Computed values

Compound & Space group & Case & expt. & Functional & Remark & Result \\
\hline
K₂TaNbO₆ & Imm2 & substitutional Ba on the K site (Ba_K), site fraction 1/8 & undoped KTa0.5Nb0.5O3 (alloy): band gap 3.6 eV & GGA-PBEsol & - & theoretical widest gap near the Fermi level 1.917 eV; theoretical gap between filled and empty levels 0.000 eV \\
SnPbSeTe & C2 & - & - & r2SCAN+rVV10+SOC & - & volume 30.9 Å³ per atom \\
Mg₄ZnS₄Se & Cm & - & - & GW (G0W0@PBEsol) & - & theoretical band gap 3.55 eV \\
Pt₁₀InGa₅ & P2/m & - & - & HSE & - & density of states within about 0.4 eV of the Fermi level 0.224 states/eV per atom; energy of mixing from Pt5Ga3 and Pt5In3 in the Pbam structure 18.72 meV/atom \\
2H-niobium ditelluride & - & neutral Te interstitial (Teᵢ), supercell of 24 atoms & - & optB88-vdW & - & density of states within about 0.4 eV of the Fermi level 0.484 states/eV per atom \\
Ge₃SiC & C2/m & - & - & r²SCAN & - & lattice constant a 11.98 Å; lattice constant b 3.682 Å; lattice constant c 9.076 Å \\
Sr₂Cu₃O₅ (100) surface & Cmmm & t_film = 5.8 Å & - & HISS & doubtful: it includes the strain energy of another functional's geometry & surface energy 0.90 J/m² \\
ZrNi₄Cu & F4̄3m & neutral Cu vacancy defect (Vac_Cu), 24-atom supercell, referenced to the pure elements & - & r²SCAN & - & formation energy 1.71 eV \\
Sc₂Ir₅B₄ & Fmmm & - & - & GGA-PBEsol & - & density of states within about 0.4 eV of the Fermi level 0.329 states/eV per atom \\
ScBiTe₃ & - & neutral Sc vacancy defect (Vac_Sc) in a sheet, 35-atom supercell, referenced to the pure elements & - & SevenNet-l3i5 (machine-learned potential) & - & formation energy 4.11 eV \\
WMoS₂Te₂ & - & substitutional Cl on the S site (Cl_S) (next to 1 Mo and 2 W) in a sheet, site fraction 1/12 & - & HSE & doubtful: it includes the strain energy of another functional's geometry & substitution energy 1.35 eV \\
Ta₅Si & Cmmm & - & - & r²SCAN & - & volume 17.3 Å³ per atom \\
MgZn₅O₆ & Pm & substitutional Ga on the Zn site (Ga_Zn) (site 3 of 5), site fraction 1/10 & - & HSE & - & theoretical widest gap near the Fermi level 2.297 eV; theoretical gap between filled and empty levels 0.000 eV \\
Ta₂Si (ditantalum silicide) & I4/mcm & substitutional Bi on the Si site (Bi_Si), site fraction 1/8 & - & optB88-vdW & - & density of states within about 0.4 eV of the Fermi level 0.632 states/eV per atom \\
Ti₃Ni₂Si₄ & C2/m & substitutional Fe on the Ni site (Fe_Ni), site fraction 1/8 & - & r²SCAN & - & lattice constant a 9.431 Å; lattice constant b 3.803 Å; lattice constant c 7.280 Å; mean distance from the doped site to its 4 nearest neighbours 2.235 Å; change in volume per atom 0.330 % \\
ScZrN₂ (110) surface & P4/mmm & t_film = 6.8 Å & - & GGA-PBEsol & - & work function 2.31 eV \\
PbCd₄Te₅ (100) surface & Imm2 & t_film = 4.6 Å & - & LDA & - & electron affinity 3.77 eV \\
RbScCr₂O₈ & C2/m & neutral Cr interstitial (Crᵢ), supercell of 36 atoms & - & PBEsol+DMFT & - & largest lasting moment of a d shell in the paramagnet 2.917 μB; largest instantaneous moment of a d shell 3.056 μB \\
Sr₂IrGa₂ & C2/m & neutral Ga vacancy defect (Vac_Ga) (9-fold site), supercell of 30 atoms & - & rev-vdW-DF2 & - & density of states within about 0.4 eV of the Fermi level 0.670 states/eV per atom \\
Sb₂Se₂Te & R3m & substitutional S on the Te site (S_Te), site fraction 1/7 & - & MS1 & - & theoretical widest gap near the Fermi level 0.364 eV; theoretical gap between filled and empty levels 0.364 eV \\
HfGeO4 & I41/amd & - & - & GGA-PBEsol & - & lowest optical phonon at the zone centre (negative if imaginary) 105.0 cm⁻¹ \\
CdZnSe₂ & C2 & neutral Zn vacancy defect (Vac_Zn) (site 1 of 3), 36-atom supercell, referenced to the pure elements & - & GGA-PBEsol & doubtful & formation energy 3.19 eV \\
CrSbSe & P2₁3 & - & - & r2SCAN0 & - & theoretical widest gap near the Fermi level 1.733 eV; theoretical gap between filled and empty levels 1.733 eV; largest spin moment on one atom 3.358 μB \\
Cd₃Zn₂Se₂Te₃ (100) surface & Imm2 & t_film = 8.7 Å & - & HSE & - & electron affinity 3.64 eV \\
BaSrTiSnO₆ & F4̄3m & - & - & r²SCAN & doubtful & electron effective mass 3.24 electron masses \\
Sc3CuZn2CdSi2 & Amm2 & - & - & vdW-DF-cx & - & density of states within about 0.4 eV of the Fermi level 0.337 states/eV per atom \\
Sc₄MoAl₃ & Fmmm & - & - & r²SCAN & doubtful: the average over energy may be far from the value at the Fermi level itself, and can even change the other way & density of states within about 0.4 eV of the Fermi level 0.574 states/eV per atom \\
Pb₄S₃Se & P2₁/m & - & - & GGA-PBEsol & doubtful & hole mass (harmonic mean over directions) 0.118 m_e \\
NbW₆Mo & P4/mmm & substitutional Ta on the Nb site (Ta_Nb), site fraction 1/4 & - & r2SCAN+SOC & - & density of states within about 0.4 eV of the Fermi level 0.377 states/eV per atom \\
CdHg2S3 & Cc & (010) surface, 6.2 Å film & - & r²SCAN & - & surface energy 0.38 J/m² \\
Ag₂CdSiS₂Se₂ (110) surface & Fmm2 & t_film = 11.3 Å & - & HSE & - & mean distance to the nearest neighbour 2.300 Å; distance between the film's outermost nuclei 12.10 Å; shortest distance between two atoms 2.074 Å \\
In₄GaP₅ (100) surface & I4̄ & t_film = 13.7 Å & - & optB88-vdW & - & ionization energy 4.52 eV \\